clean Si(001)-2×1, with one Ge atom just under the site, reaction SiH2Cl2(g) → SiHCl2* + H* (dissociative adsorption) at the two atoms of one dimer (bare Si and bare Si), 2.36 nm² cell by r²SCAN+rVV10 -> difference in zero-point energy between the transition state and the adsorbed state -0.02 eV, ZPE correction to the apparent activation barrier, measured from the separated reactants -0.01 eV, ZPE correction to the adsorption energy of the unreacted adsorbed state 0.01 eV, ZPE correction to the reaction energy, separated reactants → product 0.02 eV
clean Si(001)-2×1, strained by −1.5% in its plane, reaction GeH4(g) → GeH3* + H* (dissociative adsorption) at the two atoms of one dimer (bare Si and bare Si), 2.29 nm² cell by r²SCAN+rVV10 -> difference in zero-point energy between the transition state and the adsorbed state -0.02 eV, ZPE correction to the apparent activation barrier, measured from the separated reactants 0.00 eV, ZPE correction to the adsorption energy of the unreacted adsorbed state 0.03 eV, ZPE correction to the reaction energy, separated reactants → product 0.06 eV
hydroxylated α-cristobalite SiO2(101) with 4.9 single silanols per nm², reaction O-SiMe3* + H2O2 → O-SiMe2(OMe)* + H2O (oxidant's insertion; following O-H* + SiMe3(NMe2) → O-SiMe3* + HNMe2; the grafted Si is bonded to one O of the surface), cell cross-section 1.63 nm² parallel to the surface by r²SCAN+rVV10 -> difference in zero-point energy between the transition state and the adsorbed state -0.04 eV, ZPE correction to the apparent activation barrier, measured from the separated reactants 0.04 eV, ZPE correction to the adsorption energy of the unreacted adsorbed state 0.08 eV, zero-point vibrational contribution to the energy of reaction, from isolated reactants to isolated products 0.03 eV